Task: estimate the optB88-vdW//r2SCAN+rVV10 result for the reaction [C8H18O3P]* + MoCl5 → Cl* + [C8H18O3P]MoCl4* at a full inhibitor layer of octylphosphonic acid (bound by OctPO3H2 → PC8H18O3* + ½ H2; 5.4 per nm²), less one molecule per cell, on bare W(110) (1.48 nm² cell) (remark: not checked against measurements; the reference layer relaxed to a lower form).
Answer: energy change of reaction from isolated reactants to adsorbed products -1.97 eV

Q: What does optB88-vdW//r2SCAN+rVV10 give for the reaction Co(C5H5)* + H2 → CoH* + CpH on amorphous SiO2 with 4.1 OH per nm², carrying the product of O-H* + CoCp2 → O-Co(C5H5)* + CpH (1.45 nm² cell) (remark: not checked against measurements; one patch of a glass that a learned potential made; the precursor's own reaction is doubtful; the slab has a lower form)?
A: The energy change of reaction from isolated reactants to adsorbed products is -0.24 eV, the energy of the separated products relative to the separated reactants is 2.26 eV and the by-product desorption energy is 2.51 eV.

Task: estimate the rev-vdW-DF2//r2SCAN+rVV10 result for the reaction [C6H5N]H* + NiCp2 → [C6H5N]Ni(C5H5)* + CpH (NiCp2 = bis(cyclopentadienyl)nickel) at a full inhibitor layer of aniline (bound by aniline → C6H6N* + ½ H2; 4.5 per nm²), less one molecule per cell, on clean (100)-oriented TiN surface (1.78 nm² cell) (remark: not checked against measurements).
Answer: energy of the separated products relative to the separated reactants 0.53 eV

Task: estimate the rev-vdW-DF2//r2SCAN+rVV10 result for the reaction Si-H* + Hf(MeCp)2Me(OMe) → Si-Hf(MeCp)2Me* + MeOH (Hf(MeCp)2Me(OMe) = methoxo(methyl)bis(methylcyclopentadienyl)hafnium) on (110)-oriented silicon terminated with one hydrogen per topmost surface atom (1.25 nm² cell) (remark: not checked against measurements).
Answer: energy change of reaction from isolated reactants to adsorbed products 1.35 eV, energy of the separated products relative to the separated reactants 1.72 eV, reaction energy from the separated reactants to the separated products, with the surface annealed 1.30 eV and by-product desorption energy 0.37 eV